First-principles data

crystal & space group & case & theory & result \\
\hline
Sr2LaGe6 & P6/mmm & - & r2SCAN meta-GGA & ⟨q_Bader⟩(Sr) 1.38 e; ⟨q_Bader⟩(La) 1.50 e; ⟨q_Bader⟩(Ge) -0.71 e \\
Y₂Ir₃Al₉ & Cmcm, no. 63 & - & r2SCAN meta-GGA & perceptual lightness L* 74; color coordinate a* -3; b* value -1; C*_ab 3 \\
Gd₃Pd₇P₄ & C2/m, no. 12 & - & r2SCAN meta-GGA & maximum spin moment within an atomic sphere 7.04 Bohr magnetons \\
La₃Ni₄Sn₂ & C2/m, no. 12 & recoil-free γ-ray resonance absorption by tin-119 & r2SCAN meta-GGA & Sn isomer shift δ (vs. CaSnO₃ or SnO₂) 1.57 mm/s; nuclear quadrupole splitting of Sn 0.07 mm/s; Sn-site V_zz -0.82 ×10²¹ V/m²; EFG asymmetry parameter η at the Sn site 0.61 \\
LaAuZn & P6₃/mmc, no. 194 & - & r2SCAN meta-GGA & ⟨q_Bader⟩(La) 1.53 e; ⟨q_Bader⟩(Au) -1.39 e; ⟨q_Bader⟩(Zn) -0.14 e \\
Ca₂Ir₄InSn₃ & P4̄m2, no. 115 & - & r2SCAN meta-GGA & unscreened Drude plasma energy 3.62 eV; minimum unscreened plasma energy over polarizations 2.82 eV; energy of the lowest-lying plasmon 13.44 eV; −ε′/ε″ (633 nm) 0.24; total solar absorptance of an opaque surface 40 %; visible transmittance T_vis at a film thickness of 10 nm 28 % \\
Ba₂Ag₅In₅ & Amm2, no. 38 & - & r2SCAN meta-GGA & partial DOS of Ba 5d states at E_F per eV and Ba atom 0.64; partial DOS of Ag 4d states at E_F per eV and Ag atom 0.048; partial DOS of In 5s states at E_F per eV and In atom 0.080; partial DOS of In 5p states at E_F per eV and In atom 0.41 \\
K₂HfSi₃O₉ & P6₃/m, no. 176 & - & r2SCAN + SOC & SOC-induced valence-band spin splitting 0.00 meV; valence-band spin-splitting coefficient α 0.00 eV Å; spin-splitting energy ΔE (CB) 0.00 meV; spin-splitting parameter α of the conduction band 0.00 eV Å \\
Na2MnSnS4 & C2 & - & r2SCAN+rVV10 & S 3p-band center vs. VBM (occupied states) -2.53 eV \\
Y₂V₃O₉ & P2₁, no. 4 & - & r2SCAN+U & single-crystal elastic constant C11 268 GPa; single-crystal elastic constant C12 117 GPa; single-crystal elastic constant C13 115 GPa; single-crystal elastic constant C22 260 GPa; single-crystal elastic constant C23 102 GPa; single-crystal elastic constant C33 260 GPa \\
Na3TlF7 & Cm & - & r2SCAN meta-GGA & magnetic moment 0.09 μB/atom \\
W₂Cr₃Si & R3̄m, no. 166 & - & r2SCAN meta-GGA & Fermi-level density of states 0.81 per eV per atom \\